{"compound": "tetragonal K2VI5Br", "space_group": "No. 107", "method": "DFT-LDA", "magnetic moment per atom [μB/atom]": 0.11}
{"compound": "layered LiNiO2", "space_group": "No. 166", "system": "pressure: 8 GPa", "method": "GGA-PBEsol", "magnetic moment per atom [μB/atom]": 0.25}